Calculated properties

A Ca-on-In substitution in corundum-type In2O3 (#167) (substituted fraction x = 1/16) was studied in DFT-LDA (remark: doubtful: it includes the strain energy of another functional's geometry), where its ΔE_sub equals -1.1 eV.
Zn substituting for Au in AuCr4GaS8 (F-43m) (1 in 4) was studied in r²SCAN (remark: not the ground state), where its ΔE_sub equals -1.4 eV.
A Cr-on-Sn substitution in intermetallic Ti3Sn (#221) (substituted fraction x = 1/8) was studied in N12, where its ΔE_sub equals 1.9 eV.
A Ca-on-Sr substitution in strontium tin oxide (SrSnO3) (#74) (substituted fraction x = 1/6) was studied in SG4, where its ΔE_sub equals 0.1 eV.